α-alumina, Fe_Al, charge 0, spin 5/2, about C3 symmetry, nucleus: Al with 6 O at 1.85 to 1.97 Å, 2.82 Å from the atom with the most spin, mean of 3 alike by r2SCAN on HSE06 geometries => ²⁷Al quadrupolar coupling constant 1.84 MHz, ∫(ρ↑ − ρ↓) dV over the atom's Voronoi cell 0.000 electrons
wurtzite aluminum nitride, Cᵢ, charge 0, spin 1, about Cs symmetry, nucleus: Al with 4 N at 1.92 to 1.96 Å, 2.49 Å from the atom with the most spin by HSE (remark: the ground state is unsure) => ²⁷Al quadrupolar coupling constant 4.73 MHz, EFG asymmetry parameter η 0.15, ∫(ρ↑ − ρ↓) dV over the atom's Voronoi cell 0.024 electrons, local s-channel spin population (PAW-sphere projection) -0.001 electrons, p contribution to the site's PAW-sphere spin magnetisation 0.003 electrons, Nd↑ − Nd↓ in the atom's PAW sphere 0.005 electrons